First-principles data

InGaZnO<sub>4</sub> in the amorphous state, O atom (bonded to 1 In, 1 Ga and 2 Zn; to 1 In, 1 Ga and 1 Zn without the defect; 3.71 Å from the defect) at an O vacancy holding one H (charge +1; as H on metal; the missing O was bonded to 1 Ga and 2 Zn; nearest metals Zn at 1.8 Å, Zn at 2.6 Å, Ga at 3.5 Å, Zn at 3.6 Å and Zn at 3.6 Å)
functional: DFT (r2SCAN)
remark: such values missed their lab check; a learned potential made the glass; includes a lasting rearrangement of the glass
C_Q(¹⁷O): 3.14 MHz
EFG asymmetry parameter η: 0.87

a-InGaO (In:Ga = 1:1), O atom (bonded to 1 In and 2 Ga; 3.79 Å from the defect) at an O vacancy holding one H (charge -1; as H on metal; the missing O was bonded to 1 In and 2 Ga; nearest metals Ga at 1.9 Å, Ga at 2.0 Å, In at 2.2 Å, In at 3.1 Å and Ga at 3.2 Å)
functional: LAK on r2SCAN geometries
remark: such values missed their lab check; a learned potential made the glass; it may ionize in a larger cell; metals trap two of the electrons, and in HSE06 such forms are almost never as stable as charge +1
C_Q(¹⁷O): 4.41 MHz

Ga<sub>2</sub>O<sub>3</sub> in the amorphous state, O atom (of a hydroxyl; neighbours Ga at 1.85 Å (which has 4 O), Ga at 2.10 Å (5 O); H at 0.978 Å; 0.98 Å from the defect) at interstitial H (charge -1; as a hydroxyl; nearest metals Ga at 2.4 Å, Ga at 2.6 Å, Ga at 2.7 Å, Ga at 2.8 Å and Ga at 2.9 Å)
functional: LAK on r2SCAN geometries
remark: such values missed their lab check; a learned potential made the glass; metals trap two of the electrons, and in HSE06 such forms are almost never as stable as charge +1; includes a lasting rearrangement of the glass; the sign means little, as η is near 1
C_Q(¹⁷O): -5.58 MHz
EFG asymmetry parameter η: 0.82

amorphous In-Ga oxide (In:Ga = 3:1), O atom (bonded to 3 In at 2.09 to 2.15 Å), defect-free, quenched sample 1
functional: DFT (r2SCAN)
remark: such values missed their lab check; a learned potential made the glass
C_Q(¹⁷O): 5.33 MHz
EFG asymmetry parameter η: 0.43

amorphous In-Zn oxide (In:Zn = 1:1), O atom (bonded to 2 In and 1 Zn at 1.89 to 2.14 Å), defect-free, quenched sample 2
functional: LAK on r2SCAN geometries
remark: such values missed their lab check; a learned potential made the glass
C_Q(¹⁷O): 6.04 MHz

In<sub>2</sub>O<sub>3</sub> in the amorphous state, O atom (bonded to 3 In; 3.22 Å from the defect) at interstitial H (charge +1; as a hydroxyl; nearest metals In at 2.5 Å, In at 2.6 Å, In at 2.9 Å, In at 3.1 Å and In at 3.3 Å)
functional: HSE06 on r2SCAN geometries
remark: such values missed their lab check; a learned potential made the glass; the structure isn't a minimum in HSE06
C_Q(¹⁷O): 5.51 MHz

amorphous 1:3:6 indium-gallium-zinc oxide, O atom (bonded to 2 In and 1 Zn; to 1 In and 2 Zn without the defect; 1.62 Å from the defect) at interstitial H (charge -1; as a hydroxyl; nearest metals Zn at 2.4 Å, Zn at 2.7 Å, In at 2.7 Å, In at 2.7 Å and In at 2.8 Å)
functional: DFT (r2SCAN)
remark: such values missed their lab check; a learned potential made the glass; metals trap two of the electrons, and in HSE06 such forms are almost never as stable as charge +1; includes a lasting rearrangement of the glass; the sign means little, as η is near 1
C_Q(¹⁷O): -3.80 MHz
EFG asymmetry parameter η: 0.96

a-GaZnO (Ga:Zn = 5:1), O atom (bonded to 3 Ga; 2.52 Å from the defect) at interstitial H (charge -1; as H on metal; nearest metals Ga at 1.5 Å, Ga at 1.8 Å, Ga at 3.0 Å, Ga at 3.1 Å and Ga at 3.2 Å)
functional: LAK on r2SCAN geometries
remark: such values missed their lab check; a learned potential made the glass; usually not the lowest form at this charge
C_Q(¹⁷O): 5.31 MHz

amorphous 1:2:1 indium-gallium-zinc oxide, O atom (bonded to 1 In, 1 Ga and 2 Zn at 1.96 to 2.17 Å), melt-quench model no. 1, without defects
functional: LAK on r2SCAN geometries
remark: such values missed their lab check; a learned potential made the glass
C_Q(¹⁷O): 3.46 MHz

amorphous In-Ga-Zn oxide (In:Ga:Zn = 1:1:4), O atom (bonded to 1 Ga and 2 Zn; 3.13 Å from the defect) at interstitial H (charge -1; as H on metal; nearest metals Zn at 1.7 Å, Zn at 1.8 Å, Zn at 2.4 Å, Zn at 2.6 Å and Zn at 2.6 Å)
functional: LAK on r2SCAN geometries
remark: such values missed their lab check; a learned potential made the glass; usually not the lowest form at this charge
C_Q(¹⁷O): 4.48 MHz

amorphous 3:1:2 indium-gallium-zinc oxide, O atom (bonded to 2 In, 1 Ga and 1 Zn; 3.30 Å from the defect) at an O vacancy (charge +2; the missing O was bonded to 1 In, 2 Ga and 1 Zn; nearest metals Zn at 2.0 Å, In at 2.1 Å, Ga at 2.2 Å, Ga at 2.3 Å and In at 3.7 Å)
functional: DFT (r2SCAN)
remark: such values missed their lab check; a learned potential made the glass; includes a lasting rearrangement of the glass
C_Q(¹⁷O): -1.76 MHz
EFG asymmetry parameter η: 0.57

amorphous 2:1:2 indium-gallium-zinc oxide, O atom (bonded to 3 Zn; 3.18 Å from the defect) at interstitial H (charge -1; as H on metal; nearest metals In at 1.9 Å, In at 2.0 Å, Zn at 3.1 Å, Zn at 3.2 Å and In at 3.3 Å)
functional: HSE06 on r2SCAN geometries
remark: such values missed their lab check; a learned potential made the glass; the structure isn't a minimum in HSE06; usually not the lowest form at this charge
C_Q(¹⁷O): 3.14 MHz

amorphous In-Ga-Zn oxide (In:Ga:Zn = 5:1:3), O atom (bonded to 3 In and 1 Zn at 2.02 to 2.20 Å), defect-free, quenched sample 3
functional: HSE06 on r2SCAN geometries
remark: such values missed their lab check; a learned potential made the glass
C_Q(¹⁷O): 2.99 MHz

amorphous 3:2:1 indium-gallium-zinc oxide, O atom (bonded to 2 In and 1 Ga; 2.61 Å from the defect) at an O vacancy (charge +2; the missing O was bonded to 3 In and 1 Ga; nearest metals In at 2.1 Å, In at 2.5 Å, In at 2.5 Å, Ga at 2.8 Å and Ga at 3.7 Å)
functional: LAK on r2SCAN geometries
remark: such values missed their lab check; a learned potential made the glass
C_Q(¹⁷O): 5.52 MHz

a-InZnO (In:Zn = 1:3), O atom (bonded to 1 In and 3 Zn; 3.32 Å from the defect) at an O vacancy (charge +2; the missing O was bonded to 1 In and 3 Zn; nearest metals In at 2.1 Å, Zn at 2.3 Å, Zn at 2.7 Å, Zn at 3.1 Å and Zn at 3.2 Å)
functional: LAK on r2SCAN geometries
remark: such values missed their lab check; a learned potential made the glass
C_Q(¹⁷O): 2.30 MHz

amorphous 1:3:2 indium-gallium-zinc oxide, O atom (bonded to 2 In and 1 Ga; 2.98 Å from the defect) at an O vacancy (charge +2; the missing O was bonded to 1 In, 1 Ga and 1 Zn; nearest metals Zn at 2.4 Å, In at 2.5 Å, Ga at 2.8 Å, Zn at 3.1 Å and Zn at 3.3 Å)
functional: DFT (r2SCAN)
remark: such values missed their lab check; a learned potential made the glass; the sign means little, as η is near 1
C_Q(¹⁷O): -5.75 MHz
EFG asymmetry parameter η: 0.95

amorphous In-Ga-Zn oxide (In:Ga:Zn = 2:1:1), O atom (bonded to 3 In and 1 Zn; 3.63 Å from the defect) at an O vacancy (charge 0; the missing O was bonded to 1 In, 1 Ga and 1 Zn; nearest metals Ga at 1.4 Å, In at 1.8 Å, Zn at 2.0 Å, In at 3.6 Å and In at 3.8 Å)
functional: LAK on r2SCAN geometries
remark: such values missed their lab check; a learned potential made the glass
C_Q(¹⁷O): 3.01 MHz

amorphous In-Ga-Zn oxide (In:Ga:Zn = 2:3:1), O atom (bonded to 1 In, 1 Ga and 1 Zn at 1.79 to 2.12 Å), defect-free, quenched sample 1
functional: HSE06 on r2SCAN geometries
remark: such values missed their lab check; a learned potential made the glass
C_Q(¹⁷O): -5.43 MHz

amorphous 4:2:3 indium-gallium-zinc oxide, O atom (bonded to 2 In and 2 Zn; 3.04 Å from the defect) at interstitial H (charge +1; as a hydroxyl; nearest metals In at 2.6 Å, In at 2.7 Å, Zn at 2.9 Å, In at 3.2 Å and In at 3.3 Å)
functional: LAK on r2SCAN geometries
remark: such values missed their lab check; a learned potential made the glass; the sign means little, as η is near 1
C_Q(¹⁷O): -1.40 MHz